DFT-PBEsol gives BaLaAgO4 (space group I4mm) (remark: doubtful: it relaxed to a cell whose proportions differ from the given one's by over 8%) a V/N of 15.1 Å³ per atom. DFT-HSE06 gives Ni2ZnPb4 (space group C2/m) a V/N of 21.9 Å³ per atom. DFT-PBEsol gives LiPF₆ (space group Fm3̄m, cubic) a V/N of 12.3 Å³ per atom. DFT-r2SCAN gives CuGaTe₂ (space group Fdd2, orthorhombic) a V/N of 27.3 Å³ per atom.